Crystal & System & Method & Remark & Areal number density of film N to electrode Ta contacts [per nm²] & Shortest N(film)–Ta(electrode) distance [Å] & avg. contact length, film N to electrode Ta [Å] & Areal number density of film Al to electrode Ta contacts [per nm²] & Shortest Al(film)–Ta(electrode) distance [Å] & avg. contact length, film Al to electrode Ta [Å] \\
\hline
parallel-plate capacitor of wurtzite-type AlN(0001) with both Ta(111) plates grounded & 8 cation planes thick, bcc Ta strained to fit the film, abrupt single-domain model, at the interface that the polarization points away from & r2SCAN+rVV10 & not checked against measurements; an electrode reconstructed & 10.3 & 2.03 & 2.12 & 25.7 & 2.90 & 3.16 \\